Q: What does r2SCAN with spin–orbit coupling give for tetragonal Co$_{2}$CrAl intermetallic [P4/mmm]?
A: The Co orbital moment for magnetization along the c axis is 0.026 μB, the Cr orbital moment for magnetization along the c axis is 0.003 μB, the Co orbital moment for magnetization along the a axis is 0.023 μB and the Cr orbital moment for magnetization along the a axis is -0.001 μB.

Task: estimate the r2SCAN with spin–orbit coupling result for orthorhombic V$_{6}$CrFe intermetallic [Cmmm].
Answer: Cr orbital moment for magnetization along the c axis -0.006 μB, Fe orbital moment for magnetization along the c axis 0.033 μB and Fe orbital moment for magnetization along the a axis 0.034 μB

Task: estimate the r2SCAN with spin–orbit coupling result for tetragonal sodium gadolinium oxide (NaGdO$_{2}$) [I4$_{1}$/amd].
Answer: Gd orbital moment for magnetization along the c axis 0.016 μB and Gd orbital moment for magnetization along the a axis 0.017 μB

Q: What does r2SCAN with spin–orbit coupling give for tetragonal CrNiRh$_{2}$ intermetallic [P4/mmm]?
A: The Cr orbital moment for magnetization along the c axis is -0.007 μB, the Rh orbital moment for magnetization along the c axis is 0.058 μB and the Rh orbital moment for magnetization along the a axis is 0.063 μB.

Q: What does r2SCAN with spin–orbit coupling give for tetragonal magnesium manganese antimonide (MgMnSb) [P4/nmm]?
A: The μ$_{orb}$ of Mn (spins ∥ [0 1 −0.49]) is 0.037 μB and the Mn orbital moment for magnetization along the a axis is 0.028 μB.

Q: What does r2SCAN with spin–orbit coupling give for hexagonal Fe$_{2}$Ga intermetallic [P6$_{3}$/mmc]?
A: The Ga orbital moment for magnetization along the c axis is -0.003 μB and the Ga orbital moment for magnetization along the a axis is -0.002 μB.

Q: What does r2SCAN with spin–orbit coupling give for NbMnIr2 [P4/mmm]?
A: The Mn orbital moment for magnetization along the a axis is 0.047 μB.

Task: estimate the r2SCAN with spin–orbit coupling result for tetragonal CrPt$_{9}$Zn$_{2}$ intermetallic [P4/mmm].
Answer: μ$_{orb}$ of Cr (spins ∥ b) 0.100 μB and Cr orbital moment for magnetization along the a axis 0.089 μB